Simulation summary

| formula | symmetry | system | theory | result |
|---|---|---|---|---|
| ordered MgW0.5Mo0.5N2 | #187 | - | SCAN+rVV10 | mean atomic volume 9.6 Å³ per atom |
| SrNiCuAu intermetallic | #6 | biaxial ε∥ = -0.5%, (100) plane | HLE17 | electronic DOS in a window of about ±0.2 eV centered on the Fermi energy 0.418 states/eV per atom |
| zirconium tantalum carbide ZrTa7C4 | #6 | - | hybrid DFT (HSE06) | electronic DOS in a window of about ±0.4 eV centered on the Fermi energy 0.289 states/eV per atom |
| ZnGaSiN3 | Cc | - | DFT (PBEsol) | onset energy of strong light absorption (abs. coeff. 10/μm) 4.476 eV; reflectivity at 589 nm 17.36 %; RI at 589 nm 2.428; Im(ñ) at 589 nm 0.000; RI at 193 nm 2.714; Im(ñ) at 193 nm 1.248 |